Computed values

When Hf on Al's site next to Mg on Al's site in wurtzite AlN [P63mc] (charge -1, spin 1/2, about Cs symmetry, nucleus: Al with 4 N at 1.87 to 1.91 Å, 3.25 Å from the atom with the most spin) is calculated with HSE (remark: the isotropic part lacks core polarization), the isotropic ²⁷Al hyperfine coupling a is 39.0 MHz and the axial ²⁷Al hyperfine coupling b (A∥ = a + 2b) is 1.76 MHz.
When the band of the antisymmetric C-H stretch of CH2 bonded to C and Si (mixed with the antisymmetric C-H stretch of CH3 bonded to C; one mode per cell) at the reacting site after the step O-H* + Si(nPr)Cl3 → O-Si(nPr)Cl2* + HCl on hydroxylated α-Al₂O₃(0001) with a bridging OH density of 15.3 nm⁻² (1.4 nm² cell) is calculated with r2SCAN+rVV10 (remark: the product may have lower forms), the mean length of the stretching bonds is 1.095 Å, the Cartesian force constant between the bond's two atoms (along the bond) is 29.5 eV/Å² and the share of the named motion in the band is 61 %.
We ran ωB97M-V/C-PCM//B3LYP-D4 on the aqueous cleavage of the Ge-N bond of Ge(OH)3-NHGeH3 (a cluster model of germanium oxynitride) by water (3 further explicit waters, in pure water, associative path) (remark: this method missed its lab check; the change with temperature is unreliable) and found that its log10 of the Eyring rate per bond in s⁻¹ (80 °C, in pure water) is 2.9 and its log10 of the Eyring rate per bond in s⁻¹ (160 °C, in pure water) is 2.9.
We ran HSE on a Sb-for-Zn substitution in zinc blende ZnS (with the pure elements as reservoirs) (remark: not checked against measurements) and found that its formation energy with Fermi level in mid gap is 3.60 eV, its most stable charge with Fermi level in mid gap is 1 e, its formation energy with Fermi level at valence band top (charge +3) is 1.14 eV, its formation energy with Fermi level at valence band top (charge +2) is 1.36 eV, its formation energy with Fermi level at valence band top (charge +1) is 1.91 eV and its formation energy with Fermi level at valence band top (charge 0) is 4.15 eV.
When a Fe-for-In substitution in ZnInGaO₄ [R3m, #160] (ordered model, charge +1, 4 unpaired electrons, no free-carrier scattering, 1e20 defects/cm³) is calculated with PBEsol (partly with r2SCAN force constants) + T-matrix and Boltzmann transport (remark: the same calculation in r2SCAN missed its lab check on dopants that give free carriers; the defect's scattering is probably a little low; leaves out scattering by the defect's spin or reorientation; the change in the bonds probably reaches beyond the atoms calculated; the real, disordered material conducts heat much less well), the lattice thermal conductivity at 300 K (perpendicular to c) is 19.1 W/(m K) and the lattice thermal conductivity at 300 K (along c) is 13.5 W/(m K).
We ran HSE on interstitial O next to interstitial O in HfO2 [Pca21] (charge -1, spin 1/2, about C1 symmetry, nucleus: O with 3 Hf at 2.03 to 2.29 Å, 4.03 Å from the atom with the most spin) (remark: this charge is never the stable one; the electron may be partly the host's own) and found that its principal ¹⁷O hyperfine value (smallest in size) is 0.28 MHz, its principal ¹⁷O hyperfine value (middle in size) is 0.36 MHz, its principal ¹⁷O hyperfine value (largest in size) is -13.3 MHz and its core-polarization part of the isotropic ¹⁷O hyperfine coupling is 3.61 MHz.
We ran r2SCAN with semicore states on an O atom (bonded to 1 In and 3 Zn at 2.00 to 2.31 Å) in a-InZnO (In:Zn = 1:3) (defect-free, quenched sample 6) (remark: such values missed their lab check; a learned potential made the glass) and found that its quadrupole coupling C_Q of ¹⁷O is -2.76 MHz.
When the reaction H(surface) + 1/2 Br2(g) → Br(surface) + 1/2 H2(g) on (2×1)-reconstructed Ge(100) with one H on every dimer atom after H→Br exchange of 6.3 per nm² (1.28 nm² cell) is calculated with r2SCAN+rVV10 (remark: this method missed its lab check on metals), the mean reaction energy (from zero up to this coverage) is -1.33 eV.
We ran DD-PBE0 on r2SCAN geometries on an extra Co atom in amorphous SiOₓ with x = 1.75 (mean over cells' lowest sites) (remark: not checked against measurements; the glass is a bond-switching model; this method may prefer other sites) and found that its transition level above valence band (0/-1) is 5.71 eV.
When helium trapped by the silicon vacancy in IrSi [Pnma, #62] is calculated with r2SCAN+rVV10 on rescaled r2SCAN geometries (remark: not checked against measurements), the log10 of the vacancies per host atom needed to trap half of the He (100 °C) is -27.7, the log10 of the vacancies per host atom needed to trap half of the He (400 °C) is -15.8 and the log10 of the vacancies per host atom needed to trap half of the He (800 °C) is -10.4.
We ran RPBE on Mn at the Rh/SiO₂ coincidence phase boundary, (111) plane of Rh against the O-terminated (0001) plane of α-quartz SiO₂ (one solute atom per 0.81 nm², matched at 13:4 surface cells, rotated by 13.9°, SiO2 strained by -1.5% and -1.5%) (remark: not checked against measurements; an idealized interface, with no sites tried inside the SiO2) and found that its segregation energy from a substitutional site in bulk Rh (negative if bound) (most stable site) is -1.64 eV.
When a surface Y atom (bonded to 5 O, and to O of the adsorbate; 1.2 Å below the adsorbate-free surface's top heavy atom) beside the adsorbed product of the step OH* + CF3COOH → O2CCF3* + H2O on (111) facet of Y₂O₃ in the bixbyite structure, hydroxylated to 3.1 bridging OH per nm² (coverage 0.52 per nm²) is calculated with HSE06 ΔSCF on r2SCAN+rVV10 geometries (remark: its lab check passed, but had no case like this; its calibration, in a metal, may not carry over; the product may have lower forms; less sure for a transition metal in a compound), the core-level Y 3d5/2 binding energy (from the vacuum level of the adsorbate-free surface, calibrated to one measured line) is 160.71 eV.
When diffusion of the pair of substitutional S and a vacancy on Si sites along the (114)[1-10] symmetric tilt grain boundary in C11b MoSi2 is calculated with GGA-PBEsol (remark: not checked against measurements), the segregation energy from the same defect in bulk MoSi2 (negative if bound) is -2.57 eV.
When a single arsenic vacancy near the interface of fully strained Al₀.₂₅Ga₀.₇₅As on (001)-oriented GaAs (3.5 Å into the GaAs from interface 1, at a site bonded to 4 Ga) is calculated with TASK (remark: one site in one model; a metastable level in HSE06; the same calculation in HSE06 missed its lab check), the transition level above valence band of GaAs (+1/0) is 0.68 eV and the transition level above valence band of GaAs (0/-1) is 0.58 eV.
We ran LAK on r2SCAN geometries on an H atom (neighbours Zn at 1.64 Å (which has 3 O), Ga at 2.02 Å (4 O); nearest O at 2.39 and 2.65 Å) at an O vacancy with one H 3.1 Å away (charge -1; as H on metal; the missing O was bonded to 1 In, 1 Ga and 2 Zn; the metals nearest to the vacant site are In at 1.7 Å, In at 2.1 Å, Zn at 2.2 Å, Ga at 2.7 Å and Zn at 3.2 Å) in a-InGaZnO (In:Ga:Zn = 1:1:2) (remark: such values missed their lab check, which had only other elements; a learned potential made the glass; metals trap two of the electrons, and in HSE06 such forms are almost never as stable as charge +1; includes a lasting rearrangement of the glass) and found that its quadrupole coupling C_Q of ²H is 0.059 MHz and its field-gradient asymmetry η is 0.23.
When the intermediate in the aqueous HF/H₃O⁺ etching of GaN, modelled as Ga-N bond cleavage in the Ga(NH₂)₂(NH₃)-NHGa(NH₂)₂(NH₃) cluster (3 further explicit waters, etchant at 1 mol/L, its parts already together, a path on which the metal first binds the new group; at this point: with the bond whole and a new group other than water on the metal) is calculated with ωB97M-V/SMD//B3LYP-D4, the Ga-N Wiberg bond order (bond to the leaving group) is 0.51, the intrinsic atomic orbital charge on the central Ga is 1.24 e and the intrinsic atomic orbital charge on the leaving N is -0.91 e.
We ran rev-vdW-DF2 on CH₃CH(CH₃)NH(ads) → CH₃CH(CH₃)N(ads) + H(ads) on Al/Cu-terminated θ-CuAl₂(101) (remark: not checked against measurements) and found that its reaction energy (each species adsorbed separately) is -0.01 eV.
When a regular Si–Si bond with an extra F near the interface of SiO₂ on Si₀.₅Ge₀.₅(001) strained to the silicon lattice (1.6 Å into the Si0.5Ge0.5 from interface 1) is calculated with HISS (remark: one site in one model; not checked against measurements), the binding energy (positive if bound) relative to a free F atom (charge +1 before and after) is 5.59 eV, the binding energy (positive if bound) relative to a free F atom (Fermi level at the VBM of Si0.5Ge0.5) is 4.29 eV and the binding energy (positive if bound) relative to a free F atom (Fermi level at mid-gap of Si0.5Ge0.5) is 3.80 eV.
When S trapped at a vacancy in W [Pm-3n] (the lowest of the inequivalent W sites, S next to 8 W) is calculated with r²SCAN, the Bader charge of S is -1.06 e and the Bader volume of S is 15.1 Å³.
We ran B3LYP-D4/C-PCM on the aqueous reaction Si(OH)₃-NHSiH₃ + OH⁻ (Si–N scission, SiN_x cluster model) (1 further explicit water, etchant at 1 mol/L, associative path) (remark: this method missed its lab check; with so few waters the barrier may be far off; ωB97M-V's Si-N barriers are far below those from measured etch rates) and found that its Gibbs energy rise at 25 °C (between the two points that set ωB97M-V's barrier) is 70.0 kJ/mol.
When a bilayer of boron phosphide on WSSe (Se-W-S from the bottom) with its upper layer shifted 5/6 of the cell's long diagonal from AbA Ab stacking (sites lettered from the bottom, anions in capitals, strained to a common lattice, AbA Bc is at 1/3) is calculated with r2SCAN+rVV10 (remark: not checked against measurements), the energy relative to AbA Bc stacking is 37.98 meV per unit cell, the interlayer spacing between the facing atomic planes is 3.650 Å and the electrostatic potential step (vacuum above minus below) is -625.8 mV.
We ran r2SCAN+rVV10 on the etch step *PH + HCl(g) → Cl (on 1 In) + *PH-H (HCl splitting its H-Cl bond; once the site has reacted with 1 HCl) on bare (110) surface of InP (1.47 nm² cell) and found that its length of the new P-H bond in the product is 1.42 Å.
We ran ωB97M-V/SMD//B3LYP-D4 on the aqueous cleavage of the Si-H bond of SiH2(CH3)-H (a cluster model of hydrogen-rich SiC or SiCO) by water (3 further explicit waters, in pure water, direct path with no adduct) (remark: this method missed its lab check; the change with temperature is unreliable) and found that its Gibbs energy barrier at 80 °C (largest rise from the reactants or any minimum reached first) is 147.4 kJ/mol, its log10 of the Eyring rate per bond in s⁻¹ (80 °C, in pure water) is -8.9, its Gibbs energy barrier at 160 °C (largest rise from the reactants or any minimum reached first) is 160.1 kJ/mol and its log10 of the Eyring rate per bond in s⁻¹ (160 °C, in pure water) is -6.4.
We ran ωB97M-V//ωB97X-D3(BJ) on an intermediate in the gas-phase ligand metathesis SnH₂Cl₂ + AlH₃ → SnH₃Cl + AlH₂Cl (singlet, with both the old and the new bonds) (remark: not checked against measurements) and found that its enthalpy at 298 K relative to the separated reactants is -57.0 kJ/mol.
When the reaction Al(C2H5)(hfac)* → Al(hfac)* + C2H5* on Al/Cu-terminated η2-CuAl(001) (axes b < c < a) (hfac: hexafluoroacetylacetonate) is calculated with harmonic transition-state theory on optB88-vdW//rev-vdW-DF2 (remark: the same calculation in rev-vdW-DF2 missed its lab check on barriers), the log10 of the forward rate constant in s⁻¹ (200 °C) is -4.3, the log10 of the forward rate constant in s⁻¹ (300 °C) is -1.4, the log10 of the forward rate constant in s⁻¹ (400 °C) is 0.7 and the log10 of the backward rate constant in s⁻¹ (300 °C, per site at unit coverages) is 3.1.
When a La–W defect pair (La_{Zr}–W_{Hf}) in HfZrO₄ [Pc, #7] (polar orthorhombic phase, Hf and Zr in alternate (001) planes, charge +1, atom: W with 7 O at 1.84 to 2.28 Å, part of the defect) is calculated with HSE06 ΔSCF on r2SCAN geometries (remark: such values missed their lab check, which had only other elements), the core-level W 4f binding-energy shift (relative to W on Hf's site at charge +2) is -0.24 eV.
When the reaction SiH3CH3* → CH3* + SiH3* on Si/Ti-terminated C54-TiSi2(131) (axes a < b < c) is calculated with r2SCAN+rVV10//rev-vdW-DF2 (remark: not checked against measurements), the reaction energy (each species adsorbed separately) is -0.50 eV.
We ran HISS on an N dangling bond (backed by two Si) with Se in place of the N near the interface of Si₂N₂O on Si(001) (0.4 Å into the amorphous Si2N2O from interface 1) (remark: one site in one model; one charge is only metastable; a nearby site is lower; a lower state of another sort isn't counted; the same calculation in HSE06 missed its lab check) and found that its transition level above valence band of Si (+2/+1) is -0.06 eV and its transition level above valence band of Si (+2/0) is -0.09 eV.
We ran LDA on r2SCAN+rVV10 geometries on a substrate-free Hf₀.₅Zr₀.₅O₂ film 6 cation layers thick, cut parallel to the (101) plane of the tetragonal P42/nmc crystal (indexed on a 3.6 × 3.6 × 5.2 Å cell, Hf and Zr in alternate planes, bare, doped with 2 Sc for Hf and 1 O vacancy per 45 Å² cell, dopants in the middle layers) (remark: not checked against measurements; the doped film is only metastable; includes a rearrangement of a face) and found that its solution energy (taking up bixbyite Sc2O3 and giving off monoclinic HfO2) is 0.442 eV per Sc and its magnitude of the change on doping in the vacuum-level step is 0.32 eV.
We ran DD-PBE0 on HSE06 geometries on a W-for-Ga substitution in cubic GaP (charge +1, spin 1, about Td symmetry, nucleus: P with 4 Ga at 2.35 to 2.37 Å, 5.94 Å from the atom with the most spin, mean of 12 alike) (remark: the isotropic part lacks core polarization) and found that its isotropic ³¹P hyperfine coupling a is 4.16 MHz and its axial ³¹P hyperfine coupling b (A∥ = a + 2b) is 0.86 MHz.
When one H2O molecule in CaMgSi₂O₆ (amorphous) (at one cell's bottleneck, centred 1.51 Å from the nearest atom of the undisturbed glass, closest contact H to O 1.24 Å, at the transition state) is calculated with r2SCAN+rVV10 (remark: a learned potential made the glass; bonds of the glass change; for the intact gas, which may also react with the glass; the gas reacts beyond the saddle; a lower path may be missing), the harmonic wavenumber of the guest with the glass held still (7th highest mode) is 570 cm-1 and the harmonic wavenumber of the guest with the glass held still (8th highest mode) is 480 cm-1.
When a threefold-coordinated Ga atom with one dangling bond and three N neighbours, near the interface between Si₃N₄ and the polar faces of Al₀.₂₅Ga₀.₇₅N (0.6 Å into the Al0.25Ga0.75N from interface 1, the metal face, (0001), of Al0.25Ga0.75N against Si3N4, total charge 0, reaction: Ga-H → bare Ga + H on a nearby anion) is calculated with r²SCAN (remark: one path at one site in one model; the products have a lower arrangement; not checked against measurements), the reaction energy (final less initial state) is 1.71 eV.